Simulation summary

Task: estimate the r2SCAN result for an interstitial Rh atom in GaN (charge state -1) (remark: such values missed their lab check, which had only other elements).
Answer: Ga 2p XPS binding energy shift from the pristine host (initial-state approximation, one atom 2.2 Å away from the defect center) -0.12 eV, initial-state chemical shift of the Ga 2p binding energy with respect to the defect-free host, averaged over 2 atoms located 2.4 Å from the center of the defect -0.60 eV, initial-state chemical shift of the Ga 2p binding energy with respect to the defect-free host, averaged over 2 atoms located 2.5 Å from the center of the defect -0.69 eV, Ga 2p XPS binding energy shift from the pristine host (initial-state approximation, one atom 2.9 Å away from the defect center) -0.47 eV, Ga 2p XPS binding energy shift from the pristine host (initial-state approximation, one atom 3.6 Å away from the defect center) -0.61 eV and Ga 2p XPS binding energy shift from the pristine host (initial-state approximation, one atom 3.7 Å away from the defect center) -0.59 eV